DFT results

compound  space group  case  method  result
BaMn$_3$S$_4$  P2, No. 3  -  r²SCAN  calculated minimum direct band gap 1.98 eV
B$_2$BeW$_2$  Cmmm, No. 65  -  r²SCAN  net magnetization 0.00 μ_B/atom
H2Cl2O5  P21/m  -  r2SCAN+D4  net magnetization 0.00 μ_B/atom
BiO$_2$Rb  C2/c, No. 15  -  HSE  net magnetization 0.00 μ_B/atom
F$_3$LiMn$_3$O$_2$  P$\bar{4}$m2, No. 115  -  r2SCAN+U  calculated band gap 1.59 eV
Au$_2$PdPtZn$_4$  P4/mmm, No. 123  -  GGA-PBE  net magnetization 0.00 μ_B/atom
AlCoSi  Cmce, No. 64  treated as non-magnetic  r²SCAN  volume per atom 13.2 Å^3/atom
Ba2VO4  I4/mmm  -  HSE  volume per atom 15.0 Å^3/atom
K2NiF6  Fm-3m  species: F2  r2SCAN+U  decomposition energy per F$_2$ released 2.40 eV per molecule; mass loss as F$_2$ in the first decomposition step 15.1 %
AgHS  P213  -  r²SCAN  crystallographic density D$_x$ 3.66 g cm⁻³; decomposition energy ΔE$_d$ (compound minus competing phases) 44 meV atom⁻¹; crystal binding energy relative to isolated atoms 2.82 eV/atom
Be$_2$EuGe$_2$Li$_2$  R$\bar{3}$m, No. 166  -  r2SCAN+rVV10, Reuss's bound at 300 K  Reuss bulk modulus K$_R$ at 300 K (r2SCAN) 50.2 GPa
CsCu$_3$S$_4$  P6/mmm, No. 191  -  r2SCAN+rVV10  crystallographic density D$_x$ 3.90 g cm⁻³; decomposition energy ΔE$_d$ (compound minus competing phases) 126 meV atom⁻¹; crystal binding energy relative to isolated atoms 3.61 eV/atom; D(E$_F$) 0.68 per eV per atom